Within r²SCAN, tetragonal CoVK2As2 (space group P-4m2) is found to have a density ρ of 3.22 g/cm3, an energy relative to competing phases of 96 meV per atom, a cohesive energy E_c of 3.28 eV atom⁻¹ and a N(E_F) of 0.43 per eV per atom.
tetragonal In4PtLa (space group P4/mmm) was studied in r²SCAN, where its density ρ equals 9.15 g/cm3, its energy relative to competing phases equals 129 meV per atom, its cohesive energy E_c equals 3.77 eV atom⁻¹ and its N(E_F) equals 0.40 per eV per atom.
triclinic PbC6ClF (space group P1) was studied in r²SCAN, where its density ρ equals 4.20 g/cm3, its energy relative to competing phases equals 55 meV per atom and its cohesive energy E_c equals 6.25 eV atom⁻¹.
orthorhombic AlNaF4 (space group Cmcm) was studied in r2SCAN+rVV10, where its density ρ equals 2.99 g/cm3, its energy relative to competing phases equals 7 meV per atom and its cohesive energy E_c equals 5.04 eV atom⁻¹.
Within r²SCAN, triclinic TaSrLi3O5 (space group P-1) is found to have a density ρ of 5.05 g/cm3 and a cohesive energy E_c of 5.59 eV atom⁻¹.
Within GGA-PBEsol, hexagonal Sn3CuHf5 (space group P63/mcm) is found to have a density ρ of 12.16 g/cm3 and a N(E_F) of 0.77 per eV per atom.
Within GGA-PBE, spinel MoNa2O4 is found to have a density ρ of 3.49 g/cm3, an energy relative to competing phases of -108 meV per atom and a cohesive energy E_c of 5.08 eV atom⁻¹. In experiments on it, the density is 3.6 g/cm³ (cubic, H1_1 type).
Within r²SCAN, tetragonal CuMnGe (space group P4/nmm) is found to have a density ρ of 7.33 g/cm3, an energy relative to competing phases of -16 meV per atom, a cohesive energy E_c of 3.79 eV atom⁻¹ and a N(E_F) of 0.31 per eV per atom.
tetragonal Be2CoV (space group I4/mmm) (treated as non-magnetic) was studied in r²SCAN, where its density ρ equals 5.56 g/cm3, its cohesive energy E_c equals 4.28 eV atom⁻¹ and its N(E_F) equals 1.19 per eV per atom.
orthorhombic BiCaF7 (space group Cmcm) was studied in r²SCAN, where its density ρ equals 3.85 g/cm3, its energy relative to competing phases equals -31 meV per atom and its cohesive energy E_c equals 3.91 eV atom⁻¹.
calcite-type ScBO3 (space group R-3c) was studied in GGA-PBE, where its density ρ equals 3.36 g/cm3, its energy relative to competing phases equals -22 meV per atom and its cohesive energy E_c equals 6.96 eV atom⁻¹. Experiment gives ScBO3 (R-3c) a density of 3.45 g/cm³ (calcite type).
tetragonal Ca6Ba (space group I4/mmm) was studied in r²SCAN, where its density ρ equals 1.93 g/cm3, its energy relative to competing phases equals 29 meV per atom, its cohesive energy E_c equals 2.05 eV atom⁻¹ and its N(E_F) equals 1.43 per eV per atom.
Within r²SCAN, TlBa3InO5Cl2 (space group I4mm) is found to have a density ρ of 6.24 g/cm3, an energy relative to competing phases of 12 meV per atom and a cohesive energy E_c of 4.57 eV atom⁻¹.
hexagonal Al3NiEr3Si2 (space group P-62m) was studied in r²SCAN, where its density ρ equals 7.08 g/cm3, its energy relative to competing phases equals -35 meV per atom and its N(E_F) equals 0.38 per eV per atom.
Within r2SCAN+rVV10, monoclinic Al3Tl2Cs2F13 (space group P2/m) is found to have a density ρ of 5.04 g/cm3, an energy relative to competing phases of 33 meV per atom and a cohesive energy E_c of 4.82 eV atom⁻¹.
Within r2SCAN+rVV10, monoclinic Sb2Se2S (space group P21/m) is found to have a density ρ of 5.33 g/cm3 and a cohesive energy E_c of 3.10 eV atom⁻¹.
tetragonal MnRbO2 (space group I-42d) was studied in r2SCAN+U, where its density ρ equals 4.23 g/cm3 and its N(E_F) equals 0.34 per eV per atom.
Within GGA-PBE, cubic AlN (space group Fm-3m) is found to have a density ρ of 4.04 g/cm3, an energy relative to competing phases of 169 meV per atom and a cohesive energy E_c of 5.56 eV atom⁻¹. In the lab, AlN (P63mc) shows a cohesive energy of 5.76 eV per atom (heats of formation). In the lab, AlN (hexagonal, P63mc) shows a density of 3.26 g/cm³ (theoretical).
Within r2SCAN+rVV10, triclinic KF·5H2O (space group P1) (treated as non-magnetic) is found to have a density ρ of 1.98 g/cm3 and a cohesive energy E_c of 3.59 eV atom⁻¹.
Within r²SCAN, rhombohedral AuK3Se2 (space group R-3c) is found to have a density ρ of 3.75 g/cm3, an energy relative to competing phases of -57 meV per atom and a cohesive energy E_c of 2.97 eV atom⁻¹.
hexagonal Hf2BI (space group P63/mmc) was studied in r²SCAN, where its density ρ equals 10.57 g/cm3, its energy relative to competing phases equals 141 meV per atom, its cohesive energy E_c equals 5.67 eV atom⁻¹ and its N(E_F) equals 0.23 per eV per atom.
ThReSi (space group I41md) was studied in r²SCAN, where its density ρ equals 11.58 g/cm3 and its N(E_F) equals 0.952 per eV per atom.
tetragonal ReMn2O6 (space group P42/mnm) was studied in r²SCAN, where its density ρ equals 6.95 g/cm3, its energy relative to competing phases equals 33 meV per atom, its cohesive energy E_c equals 5.36 eV atom⁻¹ and its N(E_F) equals 0.18 per eV per atom.
Within r²SCAN, tetragonal Cu4Tl3Te4 (space group I4/mmm) (treated as non-magnetic) is found to have a density ρ of 8.01 g/cm3, a cohesive energy E_c of 2.98 eV atom⁻¹ and a N(E_F) of 0.463 per eV per atom.
GdGa (space group Cmcm) was studied in r²SCAN, where its density ρ equals 7.72 g/cm3, its cohesive energy E_c equals 4.13 eV atom⁻¹ and its N(E_F) equals 0.65 per eV per atom.
Within GGA-PBE, hexagonal Be2Ru (space group P-62m) is found to have a density ρ of 6.19 g/cm3, a cohesive energy E_c of 4.72 eV atom⁻¹ and a N(E_F) of 0.53 per eV per atom.
Within r2SCAN+rVV10, orthorhombic Bi2AlNaK2 (space group Ibam) is found to have a density ρ of 4.50 g/cm3, an energy relative to competing phases of -50 meV per atom and a cohesive energy E_c of 2.46 eV atom⁻¹.
Within r²SCAN, Rb2NpF6 (space group Cmcm) is found to have a density ρ of 5.52 g/cm3, an energy relative to competing phases of -36 meV per atom and a cohesive energy E_c of 4.87 eV atom⁻¹.
monoclinic Co2CuF6 (space group C2/m) was studied in r2SCAN+U, where its density ρ equals 4.79 g/cm3 and its energy relative to competing phases equals 50 meV per atom.
monoclinic RbO3 (space group P21) was studied in r²SCAN, where its density ρ equals 3.15 g/cm3, its energy relative to competing phases equals 45 meV per atom and its cohesive energy E_c equals 2.98 eV atom⁻¹.
tetragonal CuTlF4 (space group I4/mcm) was studied in r²SCAN, where its density ρ equals 6.63 g/cm3, its energy relative to competing phases equals 117 meV per atom and its cohesive energy E_c equals 3.39 eV atom⁻¹.
Within r²SCAN, Ba2AuAs (space group R-3m) is found to have a density ρ of 5.97 g/cm3, an energy relative to competing phases of 65 meV per atom and a cohesive energy E_c of 3.69 eV atom⁻¹.